Relaxed structures from a DFT study of the reaction N-GaMe2* + N2H4 → N-GaMe(NHNH2)* + CH4 (co-reactant's ligand exchange; following N-H* + GaMe3 → N-GaMe2* + CH4; the grafted Ga is bonded to one N and one NH2 of the surface) on GaN(10-10), with one NH2 on each top Ga and one H on each top N

They can include metastable forms, forms that only their symmetry keeps from distorting, and reference structures, such as a clean host or a free molecule. Many lattices were held, and may come from another functional. Learned potentials proposed many of the starting structures, and made any amorphous part.

A slab (1 C, 49 Ga, 41 H and 62 N atoms), relaxed in r2SCAN+rVV10 with the first 72 atoms held:
153
Lattice="10.8451 0 0 -4.9375 9.0948 0 0 0 30" pbc="T T F"
H 2.153 0.94 6
H 4.947 2.454 6.001
H 7.739 3.969 6
H -0.313 5.485 6.001
H 2.476 7.003 6
H 5.271 8.517 6.001
H 4.32 0.944 6.148
H 7.113 2.458 6.148
H -0.94 3.975 6.149
H 1.854 5.49 6.149
H 4.644 7.007 6.148
H -3.407 8.523 6.148
N 1.445 0.383 6.471
N 4.237 1.899 6.471
N 7.03 3.414 6.471
N -1.023 4.93 6.472
N 1.769 6.446 6.472
N 4.561 7.962 6.471
H 8.385 1.216 7.479
H 0.332 2.733 7.479
H 3.125 4.248 7.479
H 5.918 5.764 7.479
H -2.135 7.279 7.479
H 0.656 8.796 7.479
Ga 1.394 0.711 8.309
Ga 4.186 2.227 8.309
Ga 6.979 3.743 8.309
Ga -1.074 5.258 8.309
Ga 1.718 6.775 8.31
Ga 4.51 8.29 8.309
N 8.537 0.934 8.448
N 0.484 2.45 8.448
N 3.276 3.966 8.448
N 6.068 5.481 8.448
N -1.985 6.997 8.448
N 0.807 8.513 8.448
Ga 6.809 0.778 9.312
N 3.084 0.95 9.274
Ga -1.244 2.294 9.312
N 5.876 2.466 9.274
Ga 1.548 3.81 9.312
N 8.668 3.982 9.274
Ga 4.341 5.326 9.312
N 0.615 5.498 9.275
Ga -3.712 6.841 9.312
N 3.407 7.013 9.274
Ga -0.92 8.357 9.312
N 6.199 8.529 9.274
N 7.122 0.198 11.127
Ga 2.79 1.514 11.105
N -0.93 1.714 11.127
Ga 5.582 3.03 11.106
N 1.862 3.23 11.127
Ga 8.374 4.546 11.106
N 4.654 4.745 11.127
Ga 0.321 6.062 11.106
N -3.399 6.261 11.127
Ga 3.113 7.577 11.106
N -0.607 7.777 11.128
Ga 5.905 9.093 11.105
Ga 5.421 0.001 12.048
N 1.697 0.198 12.031
Ga 8.213 1.517 12.047
N 4.489 1.714 12.031
Ga 0.16 3.033 12.048
N 7.282 3.229 12.032
Ga 2.952 4.549 12.048
N -0.771 4.745 12.031
Ga 5.745 6.064 12.048
N 2.021 6.261 12.031
Ga -2.309 7.58 12.048
N 4.813 7.777 12.031
Ga 1.4 0.762 13.868
N 8.519 0.958 13.882
Ga 4.186 2.275 13.87
N 0.463 2.471 13.879
Ga 6.975 3.787 13.87
N 3.255 3.987 13.882
Ga -1.076 5.305 13.866
N 6.05 5.503 13.878
Ga 1.716 6.823 13.863
N -2.006 7.019 13.881
Ga 4.51 8.338 13.863
N 0.786 8.535 13.879
Ga 6.812 0.766 14.799
N 3.095 0.961 14.805
Ga -1.236 2.279 14.806
N 5.88 2.475 14.8
Ga 1.555 3.782 14.805
N 8.675 3.989 14.793
Ga 4.355 5.3 14.803
N 0.628 5.5 14.786
Ga 7.139 6.82 14.806
N 3.42 7.015 14.781
Ga -0.916 8.342 14.803
N -4.631 8.537 14.786
Ga -0.006 0.03 16.597
N 7.109 0.206 16.625
Ga 2.83 1.534 16.645
N -0.921 1.729 16.645
Ga 5.563 3.01 16.647
N 1.858 3.219 16.644
Ga 8.352 4.56 16.616
N 4.659 4.736 16.638
Ga 0.307 6.092 16.6
N 7.424 6.258 16.643
Ga 3.089 7.608 16.591
N -0.621 7.785 16.633
N 1.714 0.17 17.492
N 7.305 3.196 17.489
Ga 2.959 4.536 17.539
N -0.766 4.74 17.476
N 2.035 6.238 17.473
N 4.819 7.775 17.452
Ga 8.233 1.469 17.588
N 4.498 1.704 17.605
Ga 0.168 3.035 17.603
Ga 5.729 6.051 17.602
Ga -2.297 7.531 17.591
Ga 0.486 9.076 17.6
H -0.931 5.123 18.415
H 1.857 6.633 18.408
H 4.625 8.099 18.403
H 1.543 0.465 18.453
H 7.101 3.435 18.47
N -1.967 6.855 19.328
N 0.901 8.312 19.288
N 8.393 0.968 19.389
N 3.261 3.968 19.357
N 5.686 5.699 19.448
Ga 4.257 2.232 19.495
N 0.451 2.856 19.463
H 8.053 0.047 19.641
H -2.721 6.237 19.62
H 0.154 7.698 19.607
H 6.062 4.785 19.722
H 2.342 3.868 19.8
H 3.821 4.704 19.804
H 9.275 1.154 19.851
H 0.78 1.98 19.853
H -0.353 3.14 20.015
H 6.096 6.422 20.03
H 1.063 8.988 20.028
H 6.738 2.169 20.113
H -1.877 7.553 20.059
N 5.942 2.804 20.197
H 2.402 0.509 20.265
C 3.197 1.095 20.735
H 3.847 0.386 21.256
H 2.722 1.73 21.491
N 5.89 3.193 21.597
H 5.504 4.134 21.637
H 5.232 2.602 22.106

A slab (1 C, 49 Ga, 41 H and 62 N atoms), relaxed in r2SCAN+rVV10 with the first 72 atoms held:
153
Lattice="10.8451 0 0 -4.9375 9.0948 0 0 0 30" pbc="T T F"
H 2.153 0.94 6
H 4.947 2.454 6.001
H 7.739 3.969 6
H -0.313 5.485 6.001
H 2.476 7.003 6
H 5.271 8.517 6.001
H 4.32 0.944 6.148
H 7.113 2.458 6.148
H -0.94 3.975 6.149
H 1.854 5.49 6.149
H 4.644 7.007 6.148
H -3.407 8.523 6.148
N 1.445 0.383 6.471
N 4.237 1.899 6.471
N 7.03 3.414 6.471
N -1.023 4.93 6.472
N 1.769 6.446 6.472
N 4.561 7.962 6.471
H 8.385 1.216 7.479
H 0.332 2.733 7.479
H 3.125 4.248 7.479
H 5.918 5.764 7.479
H -2.135 7.279 7.479
H 0.656 8.796 7.479
Ga 1.394 0.711 8.309
Ga 4.186 2.227 8.309
Ga 6.979 3.743 8.309
Ga -1.074 5.258 8.309
Ga 1.718 6.775 8.31
Ga 4.51 8.29 8.309
N 8.537 0.934 8.448
N 0.484 2.45 8.448
N 3.276 3.966 8.448
N 6.068 5.481 8.448
N -1.985 6.997 8.448
N 0.807 8.513 8.448
Ga 6.809 0.778 9.312
N 3.084 0.95 9.274
Ga -1.244 2.294 9.312
N 5.876 2.466 9.274
Ga 1.548 3.81 9.312
N 8.668 3.982 9.274
Ga 4.341 5.326 9.312
N 0.615 5.498 9.275
Ga -3.712 6.841 9.312
N 3.407 7.013 9.274
Ga -0.92 8.357 9.312
N 6.199 8.529 9.274
N 7.122 0.198 11.127
Ga 2.79 1.514 11.105
N -0.93 1.714 11.127
Ga 5.582 3.03 11.106
N 1.862 3.23 11.127
Ga 8.374 4.546 11.106
N 4.654 4.745 11.127
Ga 0.321 6.062 11.106
N -3.399 6.261 11.127
Ga 3.113 7.577 11.106
N -0.607 7.777 11.128
Ga 5.905 9.093 11.105
Ga 5.421 0.001 12.048
N 1.697 0.198 12.031
Ga 8.213 1.517 12.047
N 4.489 1.714 12.031
Ga 0.16 3.033 12.048
N 7.282 3.229 12.032
Ga 2.952 4.549 12.048
N -0.771 4.745 12.031
Ga 5.745 6.064 12.048
N 2.021 6.261 12.031
Ga -2.309 7.58 12.048
N 4.813 7.777 12.031
Ga 1.399 0.76 13.867
N 8.519 0.956 13.881
Ga 4.187 2.275 13.871
N 0.464 2.47 13.877
Ga 6.975 3.785 13.871
N 3.256 3.986 13.881
Ga -1.075 5.305 13.865
N 6.05 5.501 13.878
Ga 1.719 6.823 13.863
N -2.005 7.018 13.879
Ga 4.512 8.336 13.864
N 0.788 8.535 13.879
Ga 6.815 0.762 14.803
N 3.095 0.96 14.801
Ga -1.235 2.276 14.803
N 5.882 2.473 14.808
Ga 1.556 3.78 14.802
N 8.677 3.987 14.79
Ga 4.357 5.298 14.803
N 0.63 5.499 14.783
Ga 7.14 6.818 14.806
N 3.422 7.013 14.784
Ga -0.915 8.341 14.801
N -4.63 8.536 14.785
Ga -0.006 0.02 16.602
N 7.116 0.205 16.631
Ga 2.822 1.527 16.639
N -0.922 1.722 16.636
N 1.856 3.218 16.642
Ga 8.357 4.564 16.61
N 4.661 4.732 16.641
Ga 0.308 6.091 16.595
N 7.428 6.257 16.636
Ga 3.104 7.606 16.598
N -0.616 7.783 16.627
Ga 5.564 3.007 16.657
N 1.714 0.168 17.491
N 7.311 3.198 17.501
Ga 2.96 4.534 17.531
N -0.762 4.743 17.471
N 2.039 6.238 17.477
N 4.825 7.763 17.471
Ga 8.241 1.47 17.593
N 4.493 1.696 17.605
Ga 0.156 3.028 17.595
Ga 5.742 6.049 17.608
Ga -2.29 7.526 17.602
Ga 0.488 9.069 17.595
H -0.958 5.135 18.404
H 1.865 6.627 18.414
H 4.635 8.162 18.401
H 1.552 0.464 18.454
H 7.12 3.473 18.472
N 8.609 0.754 19.302
N -1.973 6.835 19.328
N 0.876 8.312 19.299
N 3.183 3.91 19.353
N 6.016 5.671 19.424
Ga 4.203 2.187 19.487
N 0.432 2.785 19.456
H 0.16 7.63 19.548
H 7.875 0.133 19.639
H -2.833 6.354 19.617
H 2.238 3.686 19.706
H 5.953 4.69 19.71
H 0.31 1.836 19.796
H 6.661 2.05 19.947
H 3.618 4.621 19.937
H 8.836 1.408 20.043
H -0.23 3.348 19.985
H -1.807 7.548 20.031
H 5.51 6.261 20.075
H 0.894 8.98 20.065
N 5.917 2.705 20.171
H 2.343 0.508 20.316
C 3.167 1.073 20.759
H 3.811 0.355 21.277
H 2.721 1.732 21.512
N 6.002 2.898 21.607
H 5.941 3.897 21.792
H 5.201 2.47 22.069

A slab (1 C, 49 Ga, 41 H and 62 N atoms), relaxed in r2SCAN+rVV10 with the first 72 atoms held:
153
Lattice="10.8451 0 0 -4.9375 9.0948 0 0 0 30" pbc="T T F"
H 2.153 0.94 6
H 4.947 2.454 6.001
H 7.739 3.969 6
H -0.313 5.485 6.001
H 2.476 7.002 6
H 5.27 8.517 6.001
H 4.32 0.944 6.148
H 7.113 2.458 6.148
H -0.94 3.975 6.149
H 1.854 5.49 6.149
H 4.644 7.007 6.148
H -3.407 8.523 6.148
N 1.445 0.383 6.471
N 4.237 1.899 6.471
N 7.03 3.414 6.471
N -1.023 4.93 6.472
N 1.769 6.446 6.472
N 4.561 7.962 6.471
H 8.385 1.216 7.479
H 0.332 2.733 7.479
H 3.125 4.248 7.479
H 5.918 5.764 7.479
H -2.136 7.279 7.479
H 0.656 8.796 7.479
Ga 1.394 0.711 8.309
Ga 4.186 2.227 8.309
Ga 6.978 3.742 8.309
Ga -1.074 5.258 8.31
Ga 1.718 6.775 8.31
Ga 4.51 8.29 8.309
N 8.537 0.934 8.448
N 0.484 2.45 8.448
N 3.276 3.966 8.448
N 6.068 5.481 8.448
N -1.985 6.997 8.448
N 0.807 8.513 8.448
Ga 6.809 0.778 9.312
N 3.084 0.95 9.274
Ga -1.244 2.294 9.312
N 5.876 2.466 9.274
Ga 1.548 3.81 9.312
N 8.668 3.982 9.274
Ga 4.341 5.326 9.312
N 0.615 5.498 9.275
Ga -3.712 6.842 9.312
N 3.407 7.013 9.274
Ga -0.92 8.357 9.312
N 6.199 8.529 9.274
N 7.122 0.198 11.128
Ga 2.79 1.514 11.105
N -0.93 1.714 11.127
Ga 5.582 3.03 11.106
N 1.862 3.23 11.127
Ga 8.374 4.546 11.106
N 4.654 4.746 11.127
Ga 0.321 6.062 11.106
N -3.399 6.261 11.127
Ga 3.113 7.577 11.106
N -0.607 7.777 11.128
Ga 5.905 9.093 11.105
Ga 5.421 0.001 12.048
N 1.697 0.198 12.031
Ga 8.213 1.517 12.047
N 4.49 1.714 12.031
Ga 0.16 3.033 12.048
N 7.282 3.229 12.032
Ga 2.952 4.549 12.048
N -0.771 4.745 12.031
Ga 5.744 6.064 12.048
N 2.021 6.261 12.031
Ga -2.309 7.58 12.048
N 4.813 7.777 12.031
Ga 1.399 0.76 13.866
N 8.519 0.956 13.881
Ga 4.187 2.275 13.871
N 0.464 2.47 13.879
Ga 6.975 3.785 13.871
N 3.256 3.986 13.882
Ga -1.075 5.303 13.866
N 6.05 5.502 13.878
Ga 1.718 6.823 13.863
N -2.004 7.018 13.879
Ga 4.512 8.336 13.864
N 0.789 8.536 13.879
Ga 6.815 0.764 14.802
N 3.095 0.96 14.801
Ga -1.236 2.276 14.804
N 5.881 2.474 14.809
Ga 1.557 3.78 14.805
N 8.676 3.986 14.792
Ga 4.357 5.297 14.806
N 0.63 5.499 14.784
Ga 7.141 6.819 14.805
N 3.421 7.013 14.783
Ga -0.915 8.341 14.8
N -4.63 8.536 14.784
Ga -0.006 0.021 16.6
N 7.115 0.205 16.63
Ga 2.822 1.529 16.64
N -0.923 1.724 16.639
N 1.858 3.221 16.646
Ga 8.354 4.563 16.615
N 4.661 4.734 16.644
Ga 0.309 6.09 16.596
N 7.43 6.258 16.634
Ga 3.103 7.607 16.596
N -0.614 7.783 16.626
Ga 5.562 3.008 16.66
N 1.714 0.168 17.489
N 7.308 3.196 17.506
Ga 2.964 4.538 17.542
N -0.763 4.743 17.473
N 2.038 6.241 17.479
N 4.823 7.766 17.464
Ga 8.238 1.47 17.593
N 4.492 1.695 17.606
Ga 0.157 3.031 17.595
Ga 5.744 6.056 17.605
Ga -2.288 7.525 17.599
Ga 0.486 9.072 17.591
H -0.957 5.139 18.405
H 1.868 6.627 18.417
H 4.629 8.165 18.394
H 1.553 0.459 18.453
H 7.102 3.46 18.478
N 8.61 0.746 19.298
N -1.97 6.834 19.326
N 0.878 8.329 19.303
N 3.185 3.907 19.357
N 6.03 5.703 19.423
Ga 4.186 2.182 19.489
N 0.428 2.806 19.46
H 0.17 7.636 19.546
H -2.841 6.372 19.615
H 7.865 0.159 19.666
H 2.238 3.697 19.712
H 5.932 4.725 19.699
H 0.389 1.856 19.816
H 8.923 1.385 20.019
H -0.267 3.33 19.984
H 3.644 4.575 19.974
H -1.796 7.553 20.022
H 5.479 6.275 20.055
H 0.861 9.005 20.062
H 6.638 2.093 20.193
N 5.871 2.766 20.195
H 2.326 0.481 20.311
C 3.151 1.051 20.744
H 3.799 0.336 21.262
H 2.721 1.718 21.498
N 5.637 3.287 21.528
H 6.413 3.893 21.781
H 5.605 2.536 22.216

A slab (1 C, 49 Ga, 41 H and 62 N atoms), relaxed in r2SCAN+rVV10 with the first 72 atoms held:
153
Lattice="10.8451 0 0 -4.9375 9.0948 0 0 0 30" pbc="T T F"
H 2.153 0.94 6
H 4.947 2.454 6.001
H 7.739 3.969 6
H -0.313 5.485 6.001
H 2.476 7.003 6
H 5.271 8.517 6.001
H 4.32 0.944 6.148
H 7.113 2.458 6.148
H -0.94 3.975 6.149
H 1.854 5.49 6.149
H 4.644 7.007 6.148
H -3.407 8.523 6.148
N 1.445 0.383 6.471
N 4.237 1.899 6.471
N 7.03 3.414 6.471
N -1.023 4.93 6.472
N 1.769 6.446 6.472
N 4.561 7.962 6.471
H 8.385 1.216 7.479
H 0.332 2.733 7.479
H 3.125 4.248 7.479
H 5.918 5.764 7.479
H -2.135 7.279 7.479
H 0.656 8.796 7.479
Ga 1.394 0.711 8.309
Ga 4.186 2.227 8.309
Ga 6.979 3.743 8.309
Ga -1.074 5.258 8.309
Ga 1.718 6.775 8.31
Ga 4.51 8.29 8.309
N 8.537 0.934 8.448
N 0.484 2.45 8.448
N 3.276 3.966 8.448
N 6.068 5.481 8.448
N -1.985 6.997 8.448
N 0.807 8.513 8.448
Ga 6.809 0.778 9.312
N 3.084 0.95 9.274
Ga -1.244 2.294 9.312
N 5.876 2.466 9.274
Ga 1.548 3.81 9.312
N 8.668 3.982 9.274
Ga 4.341 5.326 9.312
N 0.615 5.498 9.275
Ga -3.712 6.841 9.312
N 3.407 7.013 9.274
Ga -0.92 8.357 9.312
N 6.199 8.529 9.274
N 7.122 0.198 11.127
Ga 2.79 1.514 11.105
N -0.93 1.714 11.127
Ga 5.582 3.03 11.106
N 1.862 3.23 11.127
Ga 8.374 4.546 11.106
N 4.654 4.745 11.127
Ga 0.321 6.062 11.106
N -3.399 6.261 11.127
Ga 3.113 7.577 11.106
N -0.607 7.777 11.128
Ga 5.905 9.093 11.105
Ga 5.421 0.001 12.048
N 1.697 0.198 12.031
Ga 8.213 1.517 12.047
N 4.489 1.714 12.031
Ga 0.16 3.033 12.048
N 7.282 3.229 12.032
Ga 2.952 4.549 12.048
N -0.771 4.745 12.031
Ga 5.745 6.064 12.048
N 2.021 6.261 12.031
Ga -2.309 7.58 12.048
N 4.813 7.777 12.031
Ga 1.4 0.762 13.867
N 8.518 0.958 13.882
Ga 4.185 2.276 13.87
N 0.463 2.471 13.88
Ga 6.974 3.787 13.87
N 3.254 3.987 13.882
Ga -1.076 5.305 13.866
N 6.049 5.503 13.878
Ga 1.716 6.823 13.863
N -2.006 7.02 13.881
Ga 4.51 8.338 13.864
N 0.786 8.536 13.879
Ga 6.812 0.767 14.801
N 3.094 0.962 14.804
Ga -1.237 2.279 14.807
N 5.879 2.475 14.802
Ga 1.555 3.783 14.807
N 8.675 3.989 14.792
Ga 4.355 5.299 14.805
N 0.627 5.501 14.786
Ga 7.138 6.82 14.805
N 3.42 7.015 14.781
Ga -0.916 8.343 14.803
N -4.632 8.538 14.785
Ga -0.006 0.032 16.595
N 7.108 0.209 16.628
Ga 2.83 1.537 16.645
N -0.923 1.73 16.646
N 1.86 3.222 16.647
Ga 8.353 4.561 16.614
N 4.659 4.736 16.639
Ga 0.307 6.092 16.601
N 7.425 6.258 16.64
Ga 3.089 7.609 16.591
N -0.62 7.785 16.633
Ga 5.56 3.01 16.651
N 4.821 7.775 17.449
N 1.714 0.172 17.489
N 7.304 3.198 17.491
Ga 2.962 4.54 17.549
N -0.767 4.74 17.476
N 2.035 6.241 17.474
Ga 8.232 1.472 17.59
N 4.495 1.706 17.609
Ga 0.17 3.036 17.602
Ga 5.732 6.051 17.6
Ga -2.297 7.533 17.588
Ga 0.482 9.08 17.601
H -0.936 5.123 18.416
H 1.858 6.636 18.409
H 4.629 8.09 18.403
H 1.545 0.466 18.451
H 7.098 3.448 18.468
N -1.987 6.849 19.326
N 0.899 8.311 19.288
N 8.404 0.974 19.401
N 3.249 3.962 19.363
N 5.674 5.71 19.438
Ga 4.236 2.231 19.505
N 0.444 2.844 19.462
H 8.059 0.046 19.626
H -2.776 6.268 19.604
H 0.154 7.691 19.6
H 9.326 1.098 19.803
H 0.813 1.983 19.848
H 2.33 3.854 19.802
H 3.807 4.677 19.842
H 5.973 4.788 19.764
H -0.372 3.091 20.013
H 1.044 8.987 20.031
H 6.726 2.124 20.082
H 6.021 6.43 20.06
H -1.886 7.55 20.053
N 5.939 2.774 20.177
H 2.385 0.487 20.268
C 3.184 1.076 20.729
H 3.841 0.368 21.244
H 2.728 1.716 21.489
N 5.751 3.137 21.574
H 6.528 3.73 21.856
H 5.801 2.308 22.165
